{"compound": "O vacancy with added N near the amorphous Al₂O₃/amorphous InGa₃Zn₂O₈ interface", "system": "within non-crystalline InGa₃Zn₂O₈, 0.8 Å from interface no. 2", "method": "HSE06", "remark": "one site in one model; a metastable level; a lower electronic state wasn't relaxed; includes a wider rearrangement of the stack; this method missed its lab check", "(+3/+2) charge transition level above the a-InGa₃Zn₂O₈ VBM [eV]": 1.78}